DFT results

DFT-r2SCAN predicts that a Nb-for-Se substitution (Nb_Se) in copper selenate (space group C2/c, #15) (1 in 6) has a substitution energy of -5.4 eV.
PET-OMAD-S (machine-learned potential) gives Mg₆Pd₅Sn (space group Immm, #71) (remark: doubtful: it relaxed to a cell whose proportions differ from the given one's by over 8%) a volume of 17 Å³ per atom.